Calculated properties

According to GGA-PBEsol, neutral V_Sb in HfNi₆Sb (P4/mmm, No. 123) (32-atom supercell, referenced to the pure elements) has a formation energy of 2.60 eV.
At the PET-OMAD-S (machine-learned potential) level, a neutral C vacancy (site 5 of 5) in Si7C5 (Pm) (24-atom cell, C-rich) shows a formation energy of 1.34 eV.
According to HSE, neutral Hᵢ in HgGaAlS₃Se (P1, No. 1) (35-atom supercell, referenced to the pure elements) (remark: doubtful: it includes the strain energy of another functional's geometry) has a formation energy of 1.78 eV.
According to vdW-DF2, neutral Oᵢ in Sr₂Pd₃AgBi₄ (P4̄m2, No. 115) (30-atom supercell, referenced to the pure elements) (remark: doubtful: it includes the strain energy of another functional's geometry) has a formation energy of -1.88 eV.
At the HSE level, neutral V_Pd (site 1 of 5) in ScPd₁₄Ag (P4/mmm, No. 123) (32-atom supercell, referenced to the pure elements) (remark: doubtful: it includes the strain energy of another functional's geometry) shows a formation energy of 1.59 eV.
According to r2SCAN+SOC, neutral V_S (2-fold site) in TlHfS₂F (P2₁/m, No. 11) (30-atom supercell, referenced to the pure elements) (remark: doubtful: it includes the strain energy of another functional's geometry) has a formation energy of 4.12 eV.
According to GGA-PBEsol, neutral V_S in Mg₂Zn₃SSe₄ (R3m, No. 160) (40-atom supercell, referenced to the pure elements) has a formation energy of 3.57 eV.
At the r²SCAN level, neutral Mn_Ge in CaMnGe₂O₇ (C2, No. 5) (33-atom supercell, referenced to the pure elements) shows a formation energy of 0.27 eV.
According to HSE, neutral V_Zn (site 6 of 8) in Zn₈SSe₄Te₃ (Pm, No. 6) (32-atom supercell, referenced to the pure elements) (remark: doubtful: it includes the strain energy of another functional's geometry) has a formation energy of 3.89 eV.
At the HSE level, neutral Mgᵢ in Mg₃La₃Ir₂Au (P31m, No. 157) (27-atom supercell, referenced to the pure elements) (remark: doubtful: it includes the strain energy of another functional's geometry) shows a formation energy of 2.85 eV.
At the SevenNet-0 (machine-learned potential) level, neutral Pd_In (site 3 of 3) in PdIn₆ (P4/mmm, No. 123) (supercell of 28 atoms, under palladium-rich conditions) shows a formation energy of -0.94 eV.
At the r²SCAN level, neutral V_Sc (next to 6 Ag, 2 Cu and 6 Sc) in Sc₆Ag₅Cu (Immm, No. 71) (24-atom supercell, referenced to the pure elements) shows a formation energy of 1.49 eV.
According to DFT-LDA, a neutral Zr interstitial in Mg2Zr2Ti (I4/mmm) (65-atom cell, from the pure elements) (remark: doubtful: it includes the strain energy of another functional's geometry) has a formation energy of 2.25 eV.
At the PET-OMAD-S (machine-learned potential) level, neutral V_Hf (14-fold site) in Hf₅Zn₃ (P4/mmm, No. 123) (supercell of 32 atoms, under hafnium-rich conditions) shows a formation energy of 1.68 eV.
At the r²SCAN level, a neutral Sn vacancy (site 3 of 4) in MgLa2Sn9 (P4/mmm) (24-atom cell, from the pure elements) (remark: doubtful) shows a formation energy of 0.88 eV.
At the GGA-PBEsol level, neutral Cu_Au in Pt₂Au₂Cu₃ (P1̄, No. 2) (28-atom supercell, referenced to the pure elements) shows a formation energy of -0.17 eV.
At the GGA-PBEsol level, neutral V_Cu in Ni₃Cu (Cmmm, No. 65) (supercell of 32 atoms, under nickel-rich conditions) shows a formation energy of 1.67 eV.
According to PET-OMat-S (machine-learned potential), neutral V_In (9-fold site) in Ni₃AuIn₂ (P6̄m2, No. 187) (36-atom supercell, referenced to the pure elements) has a formation energy of 2.30 eV.
According to optB88-vdW, neutral V_Si (next to 3 Zn) in La₂CuZnSi₂ (P6̄m2, No. 187) (24-atom supercell, referenced to the pure elements) (remark: doubtful: it includes the strain energy of another functional's geometry) has a formation energy of 2.29 eV.
According to PET-OMat-S+D3(BJ) (machine-learned potential), neutral V_Zn in gunningite (H₂ZnSO₅) (36-atom supercell, referenced to the pure elements) has a formation energy of 6.22 eV.
At the HSE level, neutral V_P (site 2 of 2) in Al₄NP₂As (Pmm2, No. 25) (32-atom supercell, referenced to the pure elements) (remark: doubtful: it includes the strain energy of another functional's geometry) shows a formation energy of 3.65 eV.
According to MS1, neutral V_In (site 3 of 6) in a sheet of In₆Ga₂TeSe₇ (32-atom supercell, referenced to the pure elements) (remark: doubtful: it includes the strain energy of another functional's geometry) has a formation energy of 2.28 eV.
According to r2SCAN+SOC, a neutral Mg vacancy (10-fold site) in Mg6AuBi2 (P-62m) (27-atom cell, from the pure elements) (remark: doubtful: it includes the strain energy of another functional's geometry) has a formation energy of 1.28 eV.
At the GGA-PBEsol level, neutral Fe_Ge (site 2 of 3) in ZrFe₆Ge₆ (P6/mmm, No. 191) (39-atom supercell, referenced to the pure elements) (remark: not the ground state) shows a formation energy of 0.96 eV.